Computed values

* alpha-MoSi2 [I4/mmm], (110) surface, sites: 1: RPA, on RPBE's structures adsorption energy of C in the RPA 1.46 eV, adsorption energy of O in the RPA -0.88 eV, adsorption energy of C less that of O in the RPA 2.35 eV